Computed values

1. Ag4Cu4Zn3Cd (space group Pmm2): DFT (PBEsol) (remark: doubtful: the cell and its end members may not have kept one structure) ΔH<sub>mix</sub> relative to AgCuCd (Imma) and AgCuZn (Imma) 0.649 meV per atom